When an aluminum-on-silicon substitution next to a nitrogen-on-oxygen substitution in low quartz (SiO2) (lowest-energy structure taken separately for each charge) is calculated with r2SCAN (remark: the pair may not be bound; the supercell may bias an open shell's anisotropy; not checked against measurements), the lowest diagonal component of the elastic dipole tensor in its principal axes, for charge state -1 and a Fermi level at the valence band edge (positive if it swells the crystal) is 1.3 eV, the P_2 (principal elastic dipole components ordered P_1 ≤ P_2 ≤ P_3, positive = expansive), q = -1, E_F = E_VBM is 1.7 eV and the P_max(q = -1, E_F = E_VBM), largest eigenvalue of the elastic dipole tensor (positive = expansion) is 5.3 eV.
We ran DD-PBE0 on HSE06 geometries on a lithium-on-gallium substitution next to a tin-on-gallium substitution in beta-Ga2O3 in C2/m, no. 12 (charge +1, spin 1, on the Ga site with 4 O at a mean 1.84 Å and the Ga site with 6 O at a mean 2.00 Å, about Cs symmetry, nucleus: Ga with 4 O at 1.81 to 1.89 Å, 1.89 Å from the atom with the most spin, mean of 2 alike) (remark: the isotropic part lacks core polarization) and found that its isotropic hf interaction constant a of ⁶⁹Ga is -40.2 MHz and its dipolar hyperfine coupling T(⁶⁹Ga) (A∥ = A_iso + 2T) is 0.63 MHz.